First-principles data

RbSrBr$_3$ (No. 74) / r²SCAN+rVV10 / V/N 38.7 Å³ per atom
ordered GaSn$_{0.5}$Si$_{0.5}$S$_3$(100) surface (No. 43) / r²SCAN+rVV10 / E$_{surf}$ 0.46 J/m2
Cs$_2$B$_{12}$H$_{12}$ (No. 202) / r²SCAN / shear modulus 5 GPa / modulus of elasticity 13 GPa
chalcopyrite BeSnAs$_2$ (No. 122) / DD-RSH-CAM with spin-orbit coupling / theoretical E$_{gap}$ 1.22 eV